First-principles data

HgTl2PbCl4 in C2/m, No. 12 | DFT-PBEsol | wavenumber of the lowest-lying optical phonon at the Brillouin zone centre (negative if imaginary): 15.93 1/cm
MgNbPt2 in P4/mmm, No. 123 | HSEsol | wavenumber of the lowest-lying optical phonon at the Brillouin zone centre (negative if imaginary): 93.45 1/cm
ThSi2-type yttrium disilicide in I4_1/amd, No. 141, +3% uniaxial strain along [100] | PET-OMat-S (machine-learned potential) | wavenumber of the lowest-lying optical phonon at the Brillouin zone centre (negative if imaginary): 82.15 1/cm
LaLu3Se4F4 in Imm2 | SevenNet-0 (machine-learned potential) | wavenumber of the lowest-lying optical phonon at the Brillouin zone centre (negative if imaginary): 44.17 1/cm
Na2GeBr2Cl2 in Cmmm, No. 65, +1% uniaxial strain along [010] | DFT-r2SCAN | wavenumber of the lowest-lying optical phonon at the Brillouin zone centre (negative if imaginary): -34.89 1/cm | direction-averaged optical dielectric constant: 3.453 | long-wavelength refractive index n_∞ averaged over polarisation directions: 1.858
LuInTe2 in R3m, No. 160 | PET-OMAD-S (machine-learned potential) | wavenumber of the lowest-lying optical phonon at the Brillouin zone centre (negative if imaginary): 54.41 1/cm
C4F12P2 in P-1, No. 2 | HSE06+D3(BJ) | wavenumber of the lowest-lying optical phonon at the Brillouin zone centre (negative if imaginary): 13.90 1/cm
Hg2Cu3S5 in R3m | DFT-PBEsol | wavenumber of the lowest-lying optical phonon at the Brillouin zone centre (negative if imaginary): 22.75 1/cm
Pd5SbGe in P4/mmm, No. 123 | DFT-PBEsol | wavenumber of the lowest-lying optical phonon at the Brillouin zone centre (negative if imaginary): 87.61 1/cm
Ti3Pt4 in I4/mmm, +1.6% uniaxial strain along [100] | DFT-PBEsol | wavenumber of the lowest-lying optical phonon at the Brillouin zone centre (negative if imaginary): 64.01 1/cm
Na2Be2PAs in P-6m2 | PET-OMat-S (machine-learned potential) | wavenumber of the lowest-lying optical phonon at the Brillouin zone centre (negative if imaginary): 78.49 1/cm | κ_l,avg (300 K): 9.558 W/(m·K) | 300 K lattice thermal conductivity (LTC) transverse to the c axis: 13.36 W/(m·K) | c-axis component of the lattice thermal conductivity tensor at room temperature: 1.960 W/(m·K) | average κ_L at room temperature (isotopically pure): 9.558 W/(m·K)
NaAgCdGeSe4 in I-4, No. 82, -0.5% uniaxial strain along [100] | DFT-HSE06 | wavenumber of the lowest-lying optical phonon at the Brillouin zone centre (negative if imaginary): 33.28 1/cm
Fe6AlGe in P4/mmm, No. 123 | DFT-PBEsol | wavenumber of the lowest-lying optical phonon at the Brillouin zone centre (negative if imaginary): 157.1 1/cm
Mg2Y3Sc in P4/mmm, No. 123 | DFT-PBEsol | wavenumber of the lowest-lying optical phonon at the Brillouin zone centre (negative if imaginary): 69.82 1/cm
stannite copper cadmium tin selenide in I-42m, No. 121, -3.6% biaxial strain in the (100) plane, other dimensions held | DFT-r2SCAN | wavenumber of the lowest-lying optical phonon at the Brillouin zone centre (negative if imaginary): 30.41 1/cm
SrY2O4 in Cmcm | PET-OMAD-S+D3(BJ) (machine-learned potential) | wavenumber of the lowest-lying optical phonon at the Brillouin zone centre (negative if imaginary): 55.41 1/cm | κ_l,avg (300 K): 8.343 W/(m·K) | average κ_L at room temperature (isotopically pure): 8.360 W/(m·K) [measured: SrY2O4 (Pnma): thermal conductivity 7.6 W/(m K) (polycrystal, 300 K, 98.8% dense, laser flash)]